diamond cubic Si [Fd-3m], complex formed by substitutional Ge and a Si interstitial, spin state with total moment 1 μB for defect charge +1 and 0 μB for defect charge 0, metastable form of the defect at charge +1 | r²SCAN (remark: it has rearranged away from the named sites; one charge is never the lowest (negative U); one vibration describes it poorly; such barriers missed their lab check, and real ones can be far lower) | Marcus activation energy for electron capture by the defect in charge state +1: 0.12 eV | height of the crossing point above the initial-state minimum in the configuration coordinate diagram, hole capture at q = 0: 0.02 eV | Marcus barrier for hole capture in charge state 0: 0.02 eV
cubic CdTe, missing Cd atom, total spin moment of 0 μB in the 0 charge state and 1 μB in the -1 charge state | HISS (remark: one charge is never the lowest (negative U); one vibration describes it poorly; from an extrapolated curve; such barriers missed their lab check, and real ones can be far lower) | Marcus activation energy for electron capture by the defect in charge state 0: 0.02 eV | height of the crossing point above the initial-state minimum in the configuration coordinate diagram, hole capture at q = -1: 0.40 eV | Marcus barrier for hole capture in charge state -1: 0.08 eV
4H-SiC [P63mc], Ti on Si's site next to interstitial H, on the quasi-cubic site of Si, net spin 0 μB at charge +1 and 1 μB at charge 0 | HISS (remark: one charge is never the lowest (negative U); one vibration describes it poorly; such barriers missed their lab check, and real ones can be far lower) | Marcus activation energy for electron capture by the defect in charge state +1: 0.21 eV
monoclinic ZrO2, substitutional Tc on the Zr site, total spin moment of 2 μB in the +1 charge state and 3 μB in the 0 charge state | r²SCAN (remark: the host also self-traps holes; such barriers missed their lab check, and real ones can be far lower) | Marcus barrier for hole capture in charge state 0: 0.01 eV
CuAu-I ordered GaInAs2, substitutional Pd on the Ga site, total spin moment of 0 μB in the +1 charge state and 1 μB in the 0 charge state | r²SCAN (remark: such barriers missed their lab check, and real ones can be far lower) | Marcus activation energy for electron capture by the defect in charge state +1: 0.31 eV | height of the crossing point above the initial-state minimum in the configuration coordinate diagram, hole capture at q = 0: 0.00 eV | Marcus barrier for hole capture in charge state 0: 0.00 eV
α-quartz SiO2, complex formed by substitutional C on the Si site and a missing O atom, spin state with total moment 1 μB for defect charge +1 and 0 μB for defect charge 0, metastable form of the defect at charge 0 | HSE (remark: one charge is never the lowest (negative U); other motions may carry the capture; one vibration describes it poorly; such barriers missed their lab check, and real ones can be far lower) | Marcus activation energy for electron capture by the defect in charge state +1: 0.14 eV
monoclinic HfO2 [P21/c], complex formed by substitutional Ba on the Hf site and substitutional Ta on the Hf site, total spin moment of 0 μB in the -1 charge state and 1 μB in the -2 charge state | r²SCAN (remark: from an extrapolated curve; such barriers missed their lab check, and real ones can be far lower) | Marcus activation energy for electron capture by the defect in charge state -1: 0.06 eV
HfSiO4 [I41/amd], substitutional vanadium on the Hf site, total spin moment of 1 μB in the 0 charge state and 2 μB in the -1 charge state | r²SCAN (remark: the carrier changes its orbital on the way; such barriers missed their lab check, and real ones can be far lower) | Marcus activation energy for electron capture by the defect in charge state 0: 1.64 eV | Marcus barrier for hole capture in charge state -1: 0.24 eV